Relaxed structures from a DFT study of gaseous Hf(GeH3)(NMe2)3; name: tris(dimethylamido)(germyl)hafnium

They can include metastable forms and fragments. An ion may have rearranged or come apart. Learned potentials proposed many of the starting structures.

The neutral form of Hf(GeH3)(NMe2)3 (6 C, 1 Ge, 21 H, 1 Hf and 3 N atoms, singlet), relaxed in ωB97X-D3(BJ):
32
pbc="F F F"
Hf 0.085 -0.154 -0.075
Ge 1.301 -2.368 -1.151
H 0.359 -3.305 -1.955
H 2.45 -2.063 -2.15
H 1.962 -3.318 -0.115
C 2.146 1.804 1.444
N 1.373 0.592 1.293
C 1.559 -0.358 2.378
H 3.232 1.595 1.487
H 1.877 2.347 2.371
H 1.964 2.482 0.597
H 1.237 0.051 3.355
H 0.966 -1.277 2.197
H 2.613 -0.682 2.471
C -2.178 -0.898 2.096
N -1.637 -0.808 0.759
C -2.529 -1.323 -0.268
H -1.462 -0.493 2.827
H -2.398 -1.946 2.378
H -3.119 -0.324 2.196
H -2.054 -1.252 -1.267
H -3.481 -0.76 -0.319
H -2.767 -2.392 -0.113
C 1.036 1.562 -2.169
N -0.232 1.119 -1.614
C -1.385 1.672 -2.287
H 1.146 1.279 -3.233
H 1.17 2.658 -2.087
H 1.883 1.088 -1.632
H -1.406 1.394 -3.359
H -2.313 1.303 -1.823
H -1.4 2.777 -2.231

The cation of Hf(GeH3)(NMe2)3 (6 C, 1 Ge, 21 H, 1 Hf and 3 N atoms, charge +1, doublet), relaxed in ωB97X-D3(BJ):
32
pbc="F F F"
Hf -0.026 0.768 0.303
Ge 0.046 -1.797 -0.703
H -1.076 -1.896 -1.745
H 1.434 -1.986 -1.33
H -0.183 -2.743 0.484
C 1.864 -0.91 2.33
N 1.573 0.074 1.301
C 2.777 0.6 0.66
H 2.466 -0.467 3.142
H 2.435 -1.756 1.908
H 0.936 -1.309 2.761
H 3.348 -0.191 0.143
H 2.518 1.37 -0.095
H 3.438 1.09 1.395
C -1.765 -0.247 2.299
N -1.833 0.099 0.88
C -3.088 -0.289 0.263
H -0.81 0.095 2.744
H -1.834 -1.338 2.46
H -2.573 0.244 2.867
H -3.088 -0.045 -0.808
H -3.94 0.225 0.74
H -3.251 -1.378 0.364
C 1.244 1.024 -2.665
N 0.218 1.177 -1.649
C -1.076 1.575 -2.201
H 0.939 0.274 -3.416
H 1.424 1.977 -3.192
H 2.189 0.689 -2.216
H -1.479 0.817 -2.896
H -1.823 1.716 -1.394
H -1.002 2.538 -2.734

The anion of Hf(GeH3)(NMe2)3 (6 C, 1 Ge, 21 H, 1 Hf and 3 N atoms, charge -1, doublet), relaxed in ωB97X-D3(BJ):
32
pbc="F F F"
Hf 0.099 -0.479 -0.257
Ge 2.04 -2.017 -1.512
H 1.752 -2.795 -2.843
H 3.381 -1.276 -1.938
H 2.656 -3.168 -0.636
C 1.902 1.218 1.855
N 1.301 0.012 1.37
C 1.573 -1.146 2.186
H 3.013 1.157 1.898
H 1.559 1.486 2.881
H 1.648 2.065 1.193
H 1.211 -1.029 3.232
H 1.059 -2.037 1.768
H 2.653 -1.403 2.228
C -2.214 0.562 1.242
N -1.82 -0.657 0.573
C -2.817 -1.683 0.702
H -1.43 1.337 1.14
H -2.384 0.422 2.334
H -3.148 1 0.822
H -2.479 -2.599 0.195
H -3.793 -1.386 0.252
H -3.028 -1.941 1.767
C 0.884 1.719 -2.134
N -0.27 0.969 -1.699
C -1.493 1.384 -2.332
H 1.072 1.622 -3.225
H 0.797 2.807 -1.911
H 1.797 1.353 -1.626
H -1.467 1.257 -3.437
H -2.336 0.79 -1.946
H -1.72 2.459 -2.142
